First-principles data

1. Pb$_{6}$S$_{2}$TeSe$_{3}$ (Amm2): DFT (PBEsol) volume 28.5 Å³/atom
2. Pt$_{2}$S$_{2}$ClF$_{3}$ (P1): rVV10 volume 18.7 Å³/atom
3. Ti$_{4}$Bi$_{2}$SbAs$_{5}$ (Pm): BEEF-vdW volume 19.8 Å³/atom
4. BaCa3Ir2Ag2N2 (Fmmm): MACE-MPA-0 (machine-learned potential) volume 21.5 Å³/atom
5. RhBr$_{3}$ (C2/m), pressure: 2 GPa: PET-MAD-S 1.6+D3(BJ) (machine-learned potential) volume 24.3 Å³/atom
6. ordered Ga$_{0.25}$Al$_{0.75}$N (R$\bar{3}$m): DFT (r2SCAN) volume 8.5 Å³/atom
7. CoRu$_{3}$ (C2/m): hybrid DFT (HSE06) volume 12.5 Å³/atom
8. BaAg$_{2}$As$_{4}$ (Fddd): DFT (PBEsol) volume 23.7 Å³/atom
9. NiAl$_{2}$ (Immm): DFT (LDA) volume 12.7 Å³/atom
10. NiZnAl (Imma): DFT (PBEsol) volume 14.6 Å³/atom
11. Hf$_{2}$N (P$\bar{3}$m1): SevenNet-0 (machine-learned potential) volume 15.4 Å³/atom
12. Hg$_{6}$SSe$_{2}$Te$_{3}$ (Pm): r2SCAN+rVV10 volume 31.1 Å³/atom
13. La2SbO2 (I4/mmm): DFT (PBEsol) volume 22.2 Å³/atom
14. YAgS$_{2}$ (C2/m): DFT (PBEsol) volume 22.3 Å³/atom
15. NaMoCl$_{6}$ (R$\bar{3}$): PET-OMat-S (machine-learned potential) volume 27.5 Å³/atom
16. MgYAg$_{2}$ (Fm$\bar{3}$m): PET-MAD-S 1.6 (machine-learned potential) volume 21.4 Å³/atom